Relaxed structures from a DFT study of Co substituting for Al at the Σ5 (310)[001] symmetric tilt grain boundary in CsCl-type RhAl

They can include metastable forms and reference structures, such as a clean host or a free molecule. Learned potentials proposed many of the starting structures, and made any amorphous part.

A slab (Al77CoRh78, net moment 2.5 μB), relaxed in r2SCAN with the first 24 atoms held:
156
Lattice="8.9356 0 0 0 9.419 0 0 0 38.47" pbc="T T F"
Al 1.491 3.22 15.878
Al 4.47 3.22 15.878
Al 7.448 3.22 15.878
Rh 0.002 1.298 16.538
Rh 2.98 1.298 16.538
Rh 5.959 1.298 16.538
Al 1.491 6.065 16.52
Al 4.47 6.065 16.52
Al 7.448 6.065 16.52
Rh 0.002 4.334 17.822
Rh 2.98 4.334 17.822
Rh 5.959 4.334 17.822
Al 1.491 8.882 17.813
Al 4.47 8.882 17.813
Al 7.448 8.882 17.813
Rh 0.002 1.294 19.109
Rh 2.98 1.294 19.109
Rh 5.959 1.294 19.109
Al 1.491 6.041 19.126
Al 4.47 6.041 19.126
Al 7.448 6.041 19.126
Al 1.491 3.213 19.758
Al 4.47 3.213 19.758
Al 7.448 3.213 19.758
Co 7.449 3.209 6.436
Al 1.421 3.195 6.497
Al 4.54 3.196 6.497
Rh 2.98 1.396 7.328
Rh 0.002 1.355 7.367
Rh 5.958 1.355 7.367
Al 1.493 8.905 8.122
Al 4.467 8.905 8.122
Rh -0.001 4.244 8.229
Rh 2.981 4.237 8.177
Rh 5.962 4.244 8.229
Al 7.448 8.891 8.157
Al 1.493 2.379 9.112
Al 4.468 2.379 9.112
Al 7.448 2.385 9.087
Rh 0.007 7.103 9.136
Rh 2.98 7.116 9.129
Rh 5.954 7.102 9.136
Al 1.499 5.22 9.976
Al 4.462 5.22 9.976
Al 7.448 5.224 10.001
Rh 0.003 0.479 10.101
Rh 2.98 0.487 10.089
Rh 5.957 0.478 10.101
Al 1.492 7.982 10.947
Al 4.468 7.982 10.947
Al 7.448 7.979 10.95
Rh 0.002 3.306 11.015
Rh 2.981 3.308 11.008
Rh 5.96 3.306 11.015
Al 1.491 1.413 11.942
Al 4.469 1.413 11.942
Al 7.448 1.414 11.94
Rh 0.003 6.097 11.979
Rh 2.98 6.095 11.974
Rh 5.957 6.097 11.979
Al 1.491 4.202 12.87
Al 4.47 4.202 12.871
Al 7.448 4.202 12.873
Rh 0.002 8.922 12.865
Rh 2.98 8.922 12.864
Rh 5.958 8.922 12.865
Rh 0.002 2.344 13.821
Rh 2.98 2.344 13.821
Rh 5.958 2.344 13.821
Al 1.493 7.047 13.834
Al 4.468 7.047 13.834
Al 7.448 7.047 13.834
Al 1.491 0.436 14.752
Al 4.469 0.436 14.752
Al 7.448 0.437 14.752
Rh 0.002 5.09 14.782
Rh 2.98 5.09 14.782
Rh 5.959 5.09 14.782
Rh 0.002 7.951 15.736
Rh 2.981 7.951 15.739
Rh 5.959 7.951 15.736
Rh 0.001 7.935 19.903
Rh 2.98 7.934 19.902
Rh 5.958 7.935 19.903
Al 1.491 0.421 20.874
Al 4.469 0.421 20.874
Al 7.448 0.422 20.874
Rh 0.001 5.079 20.887
Rh 2.98 5.079 20.886
Rh 5.959 5.08 20.887
Rh 0.001 2.323 21.838
Rh 2.98 2.323 21.837
Rh 5.958 2.323 21.838
Al 1.491 7.028 21.795
Al 4.469 7.028 21.795
Al 7.448 7.028 21.795
Al 1.491 4.175 22.772
Al 4.47 4.175 22.772
Al 7.448 4.175 22.772
Rh 0.002 8.91 22.781
Rh 2.98 8.91 22.781
Rh 5.959 8.91 22.781
Al 1.491 1.391 23.691
Al 4.469 1.391 23.691
Al 7.448 1.391 23.691
Rh 0.002 6.085 23.698
Rh 2.981 6.085 23.698
Rh 5.959 6.085 23.698
Al 1.491 7.977 24.649
Al 4.47 7.978 24.649
Al 7.448 7.977 24.649
Rh 0.002 3.262 24.662
Rh 2.981 3.262 24.662
Rh 5.959 3.262 24.662
Rh 0.002 0.46 25.596
Rh 2.98 0.46 25.596
Rh 5.959 0.46 25.596
Al 1.491 5.153 25.598
Al 4.47 5.153 25.598
Al 7.448 5.153 25.598
Rh 0.002 7.05 26.519
Rh 2.98 7.05 26.519
Rh 5.959 7.05 26.519
Al 1.491 2.331 26.576
Al 4.47 2.331 26.576
Al 7.448 2.331 26.576
Rh 0.002 4.205 27.452
Rh 2.98 4.205 27.452
Rh 5.959 4.205 27.452
Al 1.491 8.97 27.481
Al 4.47 8.97 27.481
Al 7.448 8.97 27.481
Al 1.491 6.105 28.411
Al 4.469 6.105 28.411
Al 7.448 6.105 28.411
Rh 0.002 1.449 28.513
Rh 2.981 1.449 28.513
Rh 5.96 1.449 28.513
Rh 0.002 8.019 29.274
Rh 2.981 8.019 29.274
Rh 5.959 8.019 29.274
Al 1.491 3.329 29.484
Al 4.47 3.329 29.484
Al 7.448 3.329 29.484
Rh 0.001 5.223 30.193
Rh 2.98 5.223 30.193
Rh 5.958 5.223 30.193
Al 1.491 0.413 30.344
Al 4.47 0.413 30.344
Al 7.448 0.413 30.344
Al 1.491 6.962 31.218
Al 4.47 6.962 31.218
Al 7.448 6.962 31.218
Rh 0.002 8.768 31.982
Rh 2.981 8.768 31.982
Rh 5.959 8.768 31.982

A slab (Al77CoRh78, net moment 2.9 μB), relaxed in r2SCAN with the first 24 atoms held:
156
Lattice="8.9356 0 0 0 9.419 0 0 0 38.47" pbc="T T F"
Al 1.491 3.22 15.878
Al 4.47 3.22 15.878
Al 7.448 3.22 15.878
Rh 0.002 1.298 16.538
Rh 2.98 1.298 16.538
Rh 5.959 1.298 16.538
Al 1.491 6.065 16.52
Al 4.47 6.065 16.52
Al 7.448 6.065 16.52
Rh 0.002 4.334 17.822
Rh 2.98 4.334 17.822
Rh 5.959 4.334 17.822
Al 1.491 8.882 17.813
Al 4.47 8.882 17.813
Al 7.448 8.882 17.813
Rh 0.002 1.294 19.109
Rh 2.98 1.294 19.109
Rh 5.959 1.294 19.109
Al 1.491 6.041 19.126
Al 4.47 6.041 19.126
Al 7.448 6.041 19.126
Al 1.491 3.213 19.758
Al 4.47 3.213 19.758
Al 7.448 3.213 19.758
Al 1.492 3.177 6.543
Al 4.478 3.189 6.507
Al 7.441 3.19 6.507
Rh 3.005 1.371 7.348
Rh 5.959 1.375 7.341
Rh 8.914 1.371 7.349
Al 1.492 8.911 8.146
Al 4.473 8.885 8.112
Al 7.445 8.885 8.112
Rh 2.999 4.239 8.206
Rh 5.959 4.243 8.202
Rh 8.92 4.239 8.205
Co 1.492 2.372 9.122
Al 4.468 2.375 9.13
Al 7.451 2.375 9.131
Rh 2.984 7.101 9.13
Rh 5.959 7.105 9.132
Rh 8.933 7.101 9.13
Al 1.491 5.21 9.983
Al 4.47 5.226 9.991
Al 7.449 5.226 9.991
Rh 2.988 0.477 10.089
Rh 5.96 0.48 10.088
Rh 8.931 0.477 10.089
Al 1.492 7.982 10.944
Al 4.467 7.985 10.944
Al 7.451 7.985 10.943
Rh 2.988 3.316 11.019
Rh 5.96 3.312 11.014
Rh 8.931 3.316 11.019
Al 1.491 1.419 11.923
Al 4.468 1.413 11.94
Al 7.45 1.413 11.94
Rh 0.004 6.103 11.979
Rh 2.979 6.103 11.979
Rh 5.959 6.101 11.978
Al 1.491 4.203 12.873
Al 4.467 4.204 12.872
Al 7.452 4.204 12.872
Rh 0.002 8.924 12.866
Rh 2.98 8.924 12.865
Rh 5.959 8.924 12.864
Rh 0.003 2.343 13.823
Rh 2.979 2.344 13.823
Rh 5.959 2.343 13.821
Al 4.47 7.049 13.834
Al 7.448 7.049 13.834
Al 1.491 7.051 13.835
Al 1.491 0.437 14.749
Al 4.468 0.437 14.751
Al 7.449 0.437 14.751
Rh 0.002 5.091 14.783
Rh 2.98 5.091 14.783
Rh 5.959 5.09 14.782
Rh 0.001 7.951 15.738
Rh 2.982 7.951 15.739
Rh 5.959 7.952 15.738
Rh 0.001 7.935 19.903
Rh 2.979 7.935 19.903
Rh 5.958 7.934 19.903
Al 1.491 0.421 20.874
Al 4.469 0.421 20.874
Al 7.448 0.421 20.874
Rh 0.001 5.079 20.887
Rh 2.98 5.079 20.887
Rh 5.959 5.079 20.886
Rh 0.001 2.323 21.838
Rh 2.98 2.323 21.838
Rh 5.958 2.322 21.838
Al 1.491 7.028 21.795
Al 4.469 7.028 21.795
Al 7.448 7.028 21.795
Al 1.491 4.175 22.772
Al 4.47 4.174 22.772
Al 7.448 4.174 22.772
Rh 0.002 8.909 22.781
Rh 2.98 8.909 22.781
Rh 5.959 8.909 22.781
Al 1.491 1.39 23.691
Al 4.469 1.39 23.69
Al 7.448 1.39 23.69
Rh 0.002 6.085 23.698
Rh 2.981 6.085 23.698
Rh 5.959 6.085 23.698
Al 1.491 7.977 24.649
Al 4.47 7.977 24.649
Al 7.448 7.977 24.649
Rh 0.002 3.261 24.662
Rh 2.981 3.261 24.662
Rh 5.959 3.261 24.662
Rh 0.002 0.459 25.596
Rh 2.98 0.459 25.596
Rh 5.959 0.459 25.595
Al 1.491 5.152 25.598
Al 4.47 5.152 25.598
Al 7.448 5.152 25.598
Rh 0.002 7.049 26.519
Rh 2.98 7.049 26.519
Rh 5.959 7.049 26.518
Al 1.491 2.33 26.576
Al 4.47 2.33 26.576
Al 7.448 2.33 26.576
Rh 0.002 4.204 27.451
Rh 2.981 4.204 27.451
Rh 5.959 4.204 27.451
Al 1.491 8.969 27.481
Al 4.47 8.969 27.481
Al 7.448 8.969 27.481
Al 1.491 6.104 28.411
Al 4.469 6.104 28.411
Al 7.448 6.104 28.411
Rh 0.002 1.448 28.513
Rh 2.981 1.448 28.513
Rh 5.96 1.448 28.512
Rh 0.002 8.018 29.274
Rh 2.981 8.018 29.274
Rh 5.959 8.018 29.274
Al 1.491 3.328 29.484
Al 4.47 3.328 29.484
Al 7.448 3.328 29.484
Rh 0.001 5.222 30.193
Rh 2.98 5.222 30.193
Rh 5.958 5.222 30.193
Al 1.491 0.412 30.344
Al 4.47 0.412 30.344
Al 7.448 0.412 30.344
Al 1.491 6.961 31.217
Al 4.47 6.961 31.217
Al 7.448 6.961 31.217
Rh 0.002 8.766 31.982
Rh 2.981 8.766 31.982
Rh 5.959 8.766 31.982

A slab (Al77CoRh78, net moment 2.6 μB), relaxed in r2SCAN with the first 24 atoms held:
156
Lattice="8.9356 0 0 0 9.419 0 0 0 38.47" pbc="T T F"
Al 1.491 3.22 15.878
Al 4.47 3.22 15.878
Al 7.448 3.22 15.878
Rh 0.002 1.298 16.538
Rh 2.98 1.298 16.538
Rh 5.959 1.298 16.538
Al 1.491 6.065 16.52
Al 4.47 6.065 16.52
Al 7.448 6.065 16.52
Rh 0.002 4.334 17.822
Rh 2.98 4.334 17.822
Rh 5.959 4.334 17.822
Al 1.491 8.882 17.813
Al 4.47 8.882 17.813
Al 7.448 8.882 17.813
Rh 0.002 1.294 19.109
Rh 2.98 1.294 19.109
Rh 5.959 1.294 19.109
Al 1.491 6.041 19.126
Al 4.47 6.041 19.126
Al 7.448 6.041 19.126
Al 1.491 3.213 19.758
Al 4.47 3.213 19.758
Al 7.448 3.213 19.758
Al 1.492 3.184 6.507
Al 4.47 3.184 6.507
Al 7.449 3.184 6.507
Rh 0.002 1.374 7.342
Rh 2.981 1.374 7.342
Rh 5.959 1.374 7.342
Al 1.491 8.889 8.114
Al 4.47 8.889 8.114
Al 7.448 8.889 8.114
Rh 0.003 4.237 8.2
Rh 2.981 4.237 8.2
Rh 5.96 4.237 8.2
Al 1.491 2.373 9.122
Al 4.47 2.373 9.122
Al 7.448 2.373 9.122
Rh 0.001 7.109 9.134
Rh 2.979 7.109 9.134
Rh 5.958 7.109 9.134
Al 1.491 5.227 9.983
Al 4.47 5.227 9.983
Al 7.448 5.227 9.983
Rh 0.002 0.483 10.089
Rh 2.98 0.483 10.089
Rh 5.959 0.483 10.089
Al 1.491 7.981 10.946
Al 4.469 7.981 10.946
Al 7.448 7.981 10.946
Rh 0.002 3.31 11.01
Rh 2.981 3.31 11.01
Rh 5.959 3.31 11.01
Al 1.491 1.412 11.94
Al 4.469 1.412 11.94
Al 7.448 1.412 11.94
Rh 0.002 6.096 11.978
Rh 2.98 6.096 11.978
Rh 5.959 6.096 11.978
Al 1.491 4.203 12.873
Al 4.47 4.203 12.873
Al 7.448 4.203 12.873
Rh 0.001 8.922 12.862
Rh 2.98 8.922 12.862
Rh 5.958 8.922 12.862
Rh 0.001 2.344 13.82
Rh 2.98 2.344 13.82
Rh 5.958 2.344 13.82
Al 1.491 7.047 13.834
Al 4.47 7.047 13.834
Al 7.448 7.047 13.834
Al 1.491 0.436 14.751
Al 4.469 0.436 14.751
Al 7.448 0.436 14.751
Rh 0.002 5.09 14.783
Rh 2.98 5.09 14.783
Rh 5.959 5.09 14.783
Rh 0.002 7.951 15.736
Rh 2.981 7.951 15.736
Rh 5.959 7.951 15.736
Rh 0 7.935 19.902
Rh 2.98 7.935 19.902
Rh 5.958 7.934 19.902
Al 1.491 0.421 20.874
Al 4.469 0.421 20.874
Al 7.448 0.421 20.874
Rh 0.001 5.079 20.886
Rh 2.98 5.079 20.885
Rh 5.958 5.079 20.886
Rh 0.001 2.323 21.836
Rh 2.98 2.323 21.836
Rh 5.958 2.323 21.838
Al 1.491 7.029 21.795
Al 4.47 7.028 21.795
Al 7.448 7.028 21.795
Al 1.491 4.176 22.771
Al 4.47 4.176 22.773
Al 7.448 4.175 22.773
Rh 0.001 8.909 22.778
Rh 2.981 8.909 22.778
Rh 5.959 8.909 22.78
Al 1.491 1.39 23.691
Al 4.47 1.391 23.692
Al 7.448 1.391 23.692
Rh 0.002 6.086 23.695
Rh 2.981 6.086 23.695
Rh 5.959 6.085 23.698
Al 1.491 7.98 24.649
Rh 0.003 3.264 24.658
Rh 2.98 3.264 24.658
Rh 5.959 3.263 24.663
Al 4.47 7.978 24.65
Al 7.448 7.978 24.65
Rh 0.001 0.458 25.587
Rh 2.981 0.458 25.587
Rh 5.959 0.458 25.595
Al 1.491 5.154 25.598
Al 4.467 5.153 25.603
Al 7.451 5.153 25.603
Rh 5.959 7.048 26.52
Rh 0.004 7.051 26.514
Rh 2.979 7.05 26.514
Al 1.491 2.332 26.572
Al 4.471 2.333 26.575
Al 7.447 2.333 26.575
Rh 0.006 4.207 27.449
Rh 2.976 4.207 27.449
Rh 5.959 4.21 27.453
Al 1.491 8.973 27.498
Al 4.466 8.964 27.482
Al 7.452 8.964 27.482
Al 1.491 6.103 28.413
Al 4.456 6.117 28.418
Al 7.461 6.117 28.417
Rh 2.993 1.445 28.471
Rh 5.959 1.446 28.51
Rh 8.925 1.445 28.471
Rh 0.008 8.022 29.28
Rh 2.974 8.022 29.28
Rh 5.959 8.022 29.278
Al 1.491 3.257 29.537
Al 4.462 3.321 29.462
Al 7.456 3.321 29.462
Rh 0.006 5.198 30.19
Rh 2.975 5.198 30.19
Rh 5.958 5.213 30.188
Al 4.436 0.414 30.328
Al 7.483 0.415 30.328
Co 1.49 0.535 30.409
Al 4.471 6.945 31.212
Al 7.447 6.945 31.212
Al 1.491 6.968 31.189
Rh 3.008 8.721 31.985
Rh 8.91 8.721 31.986
Rh 5.959 8.784 31.959

A slab (Al77CoRh78, net moment 2.8 μB), relaxed in r2SCAN with the first 24 atoms held:
156
Lattice="8.9356 0 0 0 9.419 0 0 0 38.47" pbc="T T F"
Al 1.491 3.22 15.878
Al 4.47 3.22 15.878
Al 7.448 3.22 15.878
Rh 0.002 1.298 16.538
Rh 2.98 1.298 16.538
Rh 5.959 1.298 16.538
Al 1.491 6.065 16.52
Al 4.47 6.065 16.52
Al 7.448 6.065 16.52
Rh 0.002 4.334 17.822
Rh 2.98 4.334 17.822
Rh 5.959 4.334 17.822
Al 1.491 8.882 17.813
Al 4.47 8.882 17.813
Al 7.448 8.882 17.813
Rh 0.002 1.294 19.109
Rh 2.98 1.294 19.109
Rh 5.959 1.294 19.109
Al 1.491 6.041 19.126
Al 4.47 6.041 19.126
Al 7.448 6.041 19.126
Al 1.491 3.213 19.758
Al 4.47 3.213 19.758
Al 7.448 3.213 19.758
Al 1.492 3.233 6.525
Al 4.48 3.18 6.513
Al 7.439 3.18 6.513
Rh 0.012 1.412 7.339
Rh 2.971 1.412 7.34
Rh 5.959 1.357 7.344
Co 1.491 8.899 8.148
Al 4.427 8.899 8.135
Al 7.491 8.9 8.136
Rh 2.99 4.248 8.209
Rh 5.96 4.226 8.202
Rh 8.929 4.248 8.209
Al 1.491 2.374 9.128
Al 4.471 2.368 9.124
Al 7.447 2.367 9.124
Rh 5.958 7.116 9.115
Rh 0.008 7.086 9.151
Rh 2.973 7.087 9.152
Al 1.491 5.21 10.001
Al 4.479 5.229 9.989
Al 7.439 5.229 9.989
Rh 0 0.486 10.088
Rh 2.982 0.487 10.088
Rh 5.959 0.479 10.088
Al 1.491 7.992 10.942
Al 4.469 7.981 10.941
Al 7.449 7.981 10.941
Rh 0.001 3.311 11.016
Rh 2.982 3.311 11.017
Rh 5.959 3.309 11.012
Al 1.491 1.411 11.94
Al 4.468 1.408 11.938
Al 7.45 1.408 11.938
Rh 0 6.096 11.979
Rh 2.983 6.096 11.979
Rh 5.959 6.101 11.972
Al 1.491 4.203 12.876
Al 4.471 4.203 12.874
Al 7.446 4.203 12.874
Rh 0.001 8.92 12.865
Rh 2.981 8.92 12.865
Rh 5.959 8.92 12.863
Rh 0.001 2.344 13.821
Rh 2.98 2.343 13.821
Rh 5.958 2.342 13.819
Al 1.491 7.048 13.833
Al 4.469 7.049 13.835
Al 7.448 7.049 13.835
Al 1.491 0.436 14.751
Al 4.47 0.436 14.751
Al 7.448 0.436 14.751
Rh 0.001 5.092 14.781
Rh 2.98 5.092 14.781
Rh 5.959 5.091 14.781
Rh 0.002 7.951 15.738
Rh 2.981 7.951 15.738
Rh 5.959 7.951 15.738
Rh 0.001 7.934 19.903
Rh 2.979 7.934 19.903
Rh 5.958 7.935 19.903
Al 1.491 0.421 20.874
Al 4.469 0.421 20.874
Al 7.448 0.421 20.874
Rh 0.001 5.079 20.887
Rh 2.98 5.079 20.886
Rh 5.959 5.079 20.887
Rh 0.001 2.323 21.838
Rh 2.98 2.323 21.838
Rh 5.958 2.323 21.838
Al 1.491 7.028 21.795
Al 4.47 7.028 21.795
Al 7.448 7.028 21.795
Al 1.491 4.175 22.772
Al 4.47 4.175 22.772
Al 7.448 4.175 22.772
Rh 0.002 8.909 22.781
Rh 2.98 8.909 22.781
Rh 5.959 8.909 22.781
Al 1.491 1.391 23.691
Al 4.469 1.391 23.691
Al 7.448 1.391 23.691
Rh 0.002 6.085 23.698
Rh 2.981 6.085 23.698
Rh 5.959 6.085 23.699
Al 1.491 7.977 24.649
Al 4.47 7.977 24.649
Al 7.448 7.977 24.649
Rh 0.002 3.262 24.662
Rh 2.981 3.262 24.662
Rh 5.959 3.262 24.662
Rh 0.002 0.459 25.596
Rh 2.98 0.459 25.596
Rh 5.959 0.459 25.596
Al 1.491 5.153 25.598
Al 4.47 5.153 25.599
Al 7.448 5.153 25.599
Rh 0.002 7.049 26.519
Rh 2.98 7.049 26.519
Rh 5.959 7.049 26.519
Al 1.491 2.33 26.577
Al 4.47 2.33 26.577
Al 7.448 2.33 26.577
Rh 0.002 4.204 27.452
Rh 2.98 4.204 27.452
Rh 5.959 4.204 27.452
Al 1.491 8.97 27.481
Al 4.47 8.97 27.481
Al 7.448 8.97 27.481
Al 1.491 6.104 28.411
Al 4.469 6.104 28.411
Al 7.448 6.104 28.411
Rh 0.003 1.448 28.513
Rh 2.981 1.448 28.513
Rh 5.96 1.448 28.513
Rh 0.002 8.019 29.275
Rh 2.98 8.019 29.274
Rh 5.959 8.019 29.275
Al 1.491 3.329 29.484
Al 4.47 3.329 29.484
Al 7.448 3.329 29.484
Rh 0.001 5.222 30.193
Rh 2.98 5.222 30.193
Rh 5.958 5.222 30.193
Al 1.491 0.412 30.344
Al 4.47 0.412 30.344
Al 7.448 0.412 30.344
Al 1.491 6.962 31.218
Al 4.47 6.962 31.218
Al 7.448 6.962 31.218
Rh 0.002 8.767 31.982
Rh 2.981 8.767 31.982
Rh 5.959 8.767 31.982

A slab (Al77CoRh78, net moment 2.7 μB), relaxed in r2SCAN with the first 24 atoms held:
156
Lattice="8.9356 0 0 0 9.419 0 0 0 38.47" pbc="T T F"
Al 1.491 3.22 15.878
Al 4.47 3.22 15.878
Al 7.448 3.22 15.878
Rh 0.002 1.298 16.538
Rh 2.98 1.298 16.538
Rh 5.959 1.298 16.538
Al 1.491 6.065 16.52
Al 4.47 6.065 16.52
Al 7.448 6.065 16.52
Rh 0.002 4.334 17.822
Rh 2.98 4.334 17.822
Rh 5.959 4.334 17.822
Al 1.491 8.882 17.813
Al 4.47 8.882 17.813
Al 7.448 8.882 17.813
Rh 0.002 1.294 19.109
Rh 2.98 1.294 19.109
Rh 5.959 1.294 19.109
Al 1.491 6.041 19.126
Al 4.47 6.041 19.126
Al 7.448 6.041 19.126
Al 1.491 3.213 19.758
Al 4.47 3.213 19.758
Al 7.448 3.213 19.758
Al 1.492 3.184 6.507
Al 4.47 3.184 6.507
Al 7.449 3.184 6.507
Rh 0.002 1.374 7.342
Rh 2.981 1.374 7.342
Rh 5.959 1.374 7.342
Al 1.491 8.889 8.114
Al 4.469 8.889 8.114
Al 7.448 8.889 8.114
Rh 0.003 4.237 8.2
Rh 2.981 4.237 8.2
Rh 5.96 4.237 8.2
Al 1.491 2.373 9.122
Al 4.47 2.373 9.122
Al 7.448 2.373 9.122
Rh 0.001 7.11 9.134
Rh 2.979 7.109 9.134
Rh 5.958 7.11 9.134
Al 1.491 5.227 9.983
Al 4.47 5.227 9.983
Al 7.448 5.227 9.983
Rh 0.002 0.483 10.089
Rh 2.98 0.483 10.089
Rh 5.959 0.483 10.089
Al 1.491 7.981 10.946
Al 4.469 7.981 10.946
Al 7.448 7.981 10.946
Rh 0.002 3.31 11.01
Rh 2.981 3.31 11.01
Rh 5.959 3.31 11.01
Al 1.491 1.412 11.94
Al 4.469 1.412 11.94
Al 7.448 1.412 11.94
Rh 0.002 6.096 11.978
Rh 2.98 6.096 11.978
Rh 5.959 6.096 11.978
Al 1.491 4.203 12.873
Al 4.47 4.203 12.873
Al 7.448 4.203 12.873
Rh 0.001 8.922 12.862
Rh 2.98 8.922 12.862
Rh 5.958 8.922 12.862
Rh 0.002 2.344 13.82
Rh 2.98 2.344 13.82
Rh 5.958 2.344 13.82
Al 1.491 7.047 13.834
Al 4.469 7.047 13.834
Al 7.448 7.047 13.834
Al 1.491 0.436 14.751
Al 4.469 0.436 14.751
Al 7.448 0.436 14.751
Rh 0.002 5.09 14.783
Rh 2.98 5.09 14.783
Rh 5.959 5.09 14.783
Rh 0.002 7.951 15.736
Rh 2.981 7.951 15.736
Rh 5.959 7.951 15.736
Rh 0.001 7.935 19.902
Rh 2.98 7.935 19.902
Rh 5.958 7.935 19.903
Al 1.491 0.421 20.874
Al 4.469 0.422 20.874
Al 7.448 0.422 20.874
Rh 0.001 5.079 20.885
Rh 2.98 5.079 20.885
Rh 5.959 5.079 20.886
Rh 0.001 2.323 21.838
Rh 2.98 2.323 21.837
Rh 5.958 2.323 21.838
Al 1.491 7.029 21.794
Al 4.469 7.029 21.795
Al 7.448 7.029 21.795
Al 1.491 4.175 22.771
Al 4.469 4.175 22.771
Al 7.448 4.175 22.771
Rh 0.002 8.909 22.78
Rh 2.98 8.909 22.78
Rh 5.959 8.909 22.782
Al 1.491 1.39 23.691
Al 4.469 1.39 23.692
Al 7.448 1.39 23.692
Rh 0.002 6.086 23.696
Rh 2.981 6.086 23.696
Rh 5.959 6.086 23.696
Al 1.491 7.978 24.65
Rh 0.002 3.262 24.66
Rh 2.981 3.262 24.66
Rh 5.959 3.263 24.662
Al 4.469 7.978 24.651
Al 7.449 7.978 24.651
Rh 0.002 0.458 25.595
Rh 2.98 0.458 25.595
Rh 5.959 0.459 25.598
Al 1.491 5.154 25.598
Al 4.47 5.155 25.596
Al 7.447 5.155 25.596
Rh 0.002 7.048 26.517
Rh 2.98 7.048 26.517
Rh 5.959 7.049 26.518
Al 1.491 2.329 26.572
Al 4.47 2.331 26.574
Al 7.448 2.331 26.574
Rh 0 4.205 27.443
Rh 2.983 4.204 27.443
Rh 5.959 4.208 27.451
Al 1.491 8.964 27.488
Al 4.468 8.964 27.488
Al 7.449 8.964 27.488
Al 1.491 6.122 28.42
Al 4.468 6.105 28.415
Al 7.45 6.105 28.415
Rh -0.001 1.449 28.503
Rh 2.984 1.449 28.503
Rh 5.96 1.454 28.51
Rh 2.987 8.023 29.286
Rh 5.959 8.015 29.282
Rh 8.931 8.023 29.286
Al 1.491 3.317 29.448
Al 4.47 3.335 29.479
Al 7.447 3.335 29.479
Rh 0.011 5.2 30.173
Rh 2.971 5.2 30.172
Rh 5.959 5.227 30.199
Al 1.491 0.406 30.339
Al 4.485 0.426 30.343
Al 7.433 0.425 30.343
Al 4.43 6.949 31.22
Al 7.488 6.949 31.221
Co 1.491 6.987 31.213
Rh 5.959 8.729 31.981
Rh 3.013 8.818 31.971
Rh 8.905 8.818 31.971
